crystal & case & method & remark & quadrupole coupling C_Q of ¹⁷O [MHz] \\
\hline
amorphous InGaZnO4 (cooled at 3 K/ps) & O atom (bonded to 1 In, 1 Ga and 1 Zn; to 1 In, 1 Ga and 2 Zn without the defect; 1.93 Å from the defect) at interstitial H (charge -1; as a hydroxyl; nearest metals Ga at 2.4 Å, Ga at 2.5 Å, Zn at 2.5 Å, Ga at 2.6 Å and In at 2.7 Å) & LAK on r2SCAN geometries & such values missed their lab check; a learned potential made the glass; metals trap two of the electrons, and in HSE06 such forms are almost never as stable as charge +1; includes a lasting rearrangement of the glass & -3.42 \\
amorphous mixed oxide of indium, gallium and zinc in the atomic proportions 1:3:2 & O atom (bonded to 3 Ga at 1.84 to 1.88 Å), defect-free, melt-quenched sample 7 & HSE06 on r2SCAN geometries & such values missed their lab check; a learned potential made the glass & 6.27 \\
non-crystalline In-Zn oxide of metal composition In:Zn = 1:1 & O atom (bonded to 4 In; 3.33 Å from the defect) at interstitial H (charge +1; as a hydroxyl; nearest metals In at 2.6 Å, Zn at 2.6 Å, In at 2.7 Å, In at 2.9 Å and In at 3.0 Å) & LAK on r2SCAN geometries & such values missed their lab check; a learned potential made the glass; includes a lasting rearrangement of the glass & -1.49 \\
amorphous mixed oxide of indium, gallium and zinc in the atomic proportions 4:1:1 & O atom (bonded to 3 In and 1 Ga; to 2 In and 1 Ga without the defect; 3.10 Å from the defect) at an O vacancy holding one H (charge +1; as H on metal; the missing O was bonded to 4 In; nearest metals In at 2.0 Å, In at 2.1 Å, In at 2.2 Å, In at 2.8 Å and In at 3.7 Å) & HSE06 on r2SCAN geometries & such values missed their lab check; a learned potential made the glass & 2.84 \\